DFT results

interstitial In in OH-containing a-SiO₂ at one OH group per six Si, Fermi level at mid-gap
functional: r²SCAN+rVV10 on r²SCAN geometries
remark: not checked against measurements; the glass is a bond-switching model
energetically favoured charge state: 1 e

interstitial Li in organosilicate glass (SiCOH) with a methyl-to-Si ratio of 1, Fermi level at mid-gap
functional: r²SCAN+rVV10 on r²SCAN geometries
remark: not checked against measurements; the glass is a bond-switching model
energetically favoured charge state: 1 e

Ba_i in amorphous Al₂O₃, Fermi level at mid-gap
functional: HSE06 on r²SCAN geometries
remark: not checked against measurements; a learned potential made the glass
energetically favoured charge state: 2 e

GaAs [F-43m], interstitial Cu at the Ga core of the 90° Shockley partial, Burgers vector 1/6⟨112⟩, line along ⟨110⟩, glide plane (111), core structure: glide set, with the double-period reconstruction, one defect per 16.0 Å of line
functional: HSE06 on r²SCAN geometries
remark: not checked against measurements
most stable charge state at the dislocation core with the Fermi level at mid-gap: 1 e
thermodynamically stable defect charge state in bulk, midgap Fermi level: 1 e